DFT results

Within DD-PBE0 on HSE06 geometries, an osmium-for-gallium substitution in wurtzite gallium nitride (P63mc) (charge 0, spin 1/2, about Cs symmetry, nucleus: Ga with 4 N at 1.93 to 1.95 Å, 3.13 Å from the atom with the most spin, mean of 2 alike) (remark: the sign means little, as η is near 1) is found to have a CQ(⁶⁹Ga) of -6.12 MHz.